First-principles data

When MnCa5P4(010) surface (Cm) (4.0 Å thick layer) is calculated with HSE12s (remark: not the ground state), the computed E_gap is 1.50 eV.
When the (10-10) surface of Y6MnAs2 (P-62m) (20.2 Å film) is calculated with DFT-LDA (remark: doubtful: it includes the strain energy of another functional's geometry), the specific surface energy is 0.99 J/m².